Simulation summary

[rev-vdW-DF2//r2SCAN+rVV10] bare Ru(0001), reaction RuCp2 → C10H9Ru* + H* (by C-H scission; RuCp2 = bis(cyclopentadienyl)ruthenium) at a full inhibitor layer of butylphosphonic acid (bound by BuPO3H2 → PC4H10O3* + ½ H2; 5.7 per nm²), 1.57 nm² cell (remark: not checked against measurements; a structure isn't fully relaxed; an inhibitor lifts off the surface, over an unknown barrier; from a constrained structure, not a true saddle; includes a rearrangement of the surface; the inhibitors move aside, over an unknown barrier; the reference layer relaxed to a lower form): TS energy relative to separated reactants = 4.54 eV, barrier height measured from the adsorbed state = 5.03 eV, inhibitor-induced shift in transition-state energy (inhibited minus uninhibited surface, each at its best site) = 6.25 eV
[optB88-vdW//r2SCAN+rVV10] amorphous RuO₂ film on Ru(0001) bearing 3.8 OH/nm² (model of the native oxide on Ru), reaction O-[C3H9Si]* + Hf(NMe2)4 → O-Hf(NMe2)3* + [C3H9Si]NMe2 (Hf(NMe2)4 = tetrakis(dimethylamido)hafnium) at a full inhibitor layer of (dimethylamino)trimethylsilane (bound by SiMe3(NMe2) + H* → SiC3H9* + C2H7N; 2.5 per nm²), less one molecule per cell,, 1.57 nm² surface unit cell (remark: not checked against measurements; from a constrained structure, not a true saddle; its electronic state is in doubt; one patch of a glass that a learned potential made; other bonds change too; the top may be a constrained point on the way into the layer): TS energy relative to separated reactants = 1.32 eV
[HSE06-D3(BJ)//r2SCAN+rVV10] amorphous TiO2 with 4.1 OH per nm², reaction [C4H9O3P]H* + MoCl5 → [C4H9O3P]MoCl4* + HCl at a full inhibitor layer of butylphosphonic acid (bound by BuPO3H2 + OH* → PC4H10O3* + H2O; 3.4 per nm²), less one molecule per cell,, 1.46 nm² cell (remark: not checked against measurements; from a constrained structure, not a true saddle; one patch of a glass that a learned potential made; the products lie above the transition state; the reference layer relaxed to a lower form): TS energy relative to separated reactants = -0.68 eV
[ωB97M-V//r2SCAN+rVV10] non-crystalline HfO₂ with 6.7 surface OH groups per square nanometer, reaction O-H* + HfCp2Me2 → O-Hf(C5H5)Me2* + CpH (HfCp2Me2 = bis(cyclopentadienyl)dimethylhafnium) at a full inhibitor layer of aniline (bound by aniline + OH* → C6H6N* + H2O; 4.2 per nm²), less one molecule per cell,, 1.19 nm² surface unit cell (remark: not checked against measurements; a surface atom is drawn up, over an unknown barrier; an unconfirmed saddle; one patch of a glass that a learned potential made): TS energy relative to separated reactants = 2.01 eV, barrier height measured from the adsorbed state = 2.93 eV, inhibitor-induced shift in transition-state energy (inhibited minus uninhibited surface, each at its best site) = 1.96 eV
[PBE0-D3(BJ) on r2SCAN+rVV10 geometries] organosilicate glass (SiCOH) with 25% of the bridging O atoms replaced by CH₂ (Si₃₂C₁₆O₄₈H₃₂ supercell), reaction Si-C + NH3 → Si-NH2 + H-C of one molecule with one Si-C bond, arithmetic mean across 3 typical bonds (remark: barely checked against measurements; the glass is a bond-switching model; probably about 0.2 eV too low, to judge by coupled cluster on molecules): transition-state energy relative to the gas-phase molecule and pristine glass = 2.31 eV, barrier height from the molecule's lowest-energy configuration adjacent to the bond = 2.70 eV
[rev-vdW-DF2 on r2SCAN+rVV10 geometries] hydrogenated amorphous silicon nitride (SiN:H) with 20% H (modelled as Si44N62H26), reaction Si-N + NH3 → Si-NH2 + H-N of one molecule with one Si-N bond, lowest found in a search over such bonds (remark: barely checked against measurements; the glass is a bond-switching model; probably about 0.2 eV too low, to judge by coupled cluster on molecules; includes a lasting rearrangement of the glass): transition-state energy relative to the gas-phase molecule and pristine glass = 0.32 eV
[r2SCAN+rVV10] a-MoO₃ with 4.1 OH/nm² (Mo native oxide model), reaction Mo(cht)(CO)3 → Mo(cht)(CO)2* + CO (Mo(cht)(CO)3 = tricarbonyl(cycloheptatriene)molybdenum), 1.46 nm² surface unit cell (remark: this method missed its lab check on barriers; from a constrained structure, not a true saddle; one patch of a glass that a learned potential made): TS energy relative to separated reactants = -0.72 eV
[rev-vdW-DF2 on r2SCAN+rVV10 geometries] hydrogenated amorphous silicon carbide (SiC:H) with 42% H (modelled as Si40C44H60), reaction Si-H + NH3 → Si-NH2 + H2 of one molecule with one Si-H bond, at one 1.5 Å bond picked for a low transition state, with the attacked Si bonded to 1 H and 3 C, and the leaving H to 1 Si (remark: barely checked against measurements; the glass is a bond-switching model; other bonds change too; probably about 0.2 eV too low, to judge by coupled cluster on molecules): transition-state energy relative to the gas-phase molecule and pristine glass = 1.54 eV, barrier height from the molecule's lowest-energy configuration adjacent to the bond = 1.74 eV
[HSE06-D3(BJ)//r2SCAN+rVV10] non-crystalline SiO₂ with 4.1 surface OH groups per square nanometer, reaction O-[C3H9Si]* + Ru(EtCp)2 → O-Ru(EtCp)* + [C3H9Si]EtCp (Ru(EtCp)2 = bis(ethylcyclopentadienyl)ruthenium) at a full inhibitor layer of (dimethylamino)trimethylsilane (bound by SiMe3(NMe2) + H* → SiC3H9* + C2H7N; 2.8 per nm²), less one molecule per cell,, 1.45 nm² surface unit cell (remark: not checked against measurements; a higher saddle may lie on the way; from a constrained structure, not a true saddle; one patch of a glass that a learned potential made; the slab has a lower form): TS energy relative to separated reactants = 3.36 eV, barrier height measured from the adsorbed state = 4.20 eV
[r2SCAN+rVV10] bare W(110), reaction Mo(cht)(CO)3 → Mo(cht)(CO)2* + CO* (Mo(cht)(CO)3 = tricarbonyl(cycloheptatriene)molybdenum) at a full inhibitor layer of trimethoxy(propyl)silane (bound by Si(nPr)(OMe)3 → SiC5H13O2* + CH2O* + ½ H2; 2.0 per nm²), 1.48 nm² cell (remark: not checked against measurements; from a constrained structure, not a true saddle; the inhibitors move aside, over an unknown barrier): TS energy relative to separated reactants = 0.24 eV, barrier height measured from the adsorbed state = 1.12 eV, inhibitor-induced shift in transition-state energy (inhibited minus uninhibited surface, each at its best site) = 6.31 eV
[PBE0-D3(BJ) on r2SCAN+rVV10 geometries] amorphous phase of CaMgSi₂O₆, reaction Mg-O + H2O → Mg-OH + H-O of one molecule with one Mg-O bond, at one 2.02 Å bond picked for a low transition state and for a low product, with the attacked Mg bonded to 5 O, and the leaving O to 1 Si, 1 Mg and 1 Ca at angles of 88° and 118° to the bond (remark: barely checked against measurements; a learned potential made the glass; other bonds change too; probably about 0.2 eV too low, to judge by coupled cluster on molecules; the search is unsure in glasses with a metal; the attacked bond doesn't fully break; includes a lasting rearrangement of the glass): transition-state energy relative to the gas-phase molecule and pristine glass = -0.83 eV
[optB88-vdW//r2SCAN+rVV10] non-crystalline Al₂O₃ with 7.2 surface OH groups per square nanometer, reaction O-H* + AlMe3 → O-AlMe2* + CH4 (AlMe3 = trimethylaluminium), 1.11 nm² surface unit cell (remark: r2SCAN+rVV10 missed its lab check on barriers; a lower path may exist; one patch of a glass that a learned potential made; the slab has a lower form): TS energy relative to separated reactants = -1.48 eV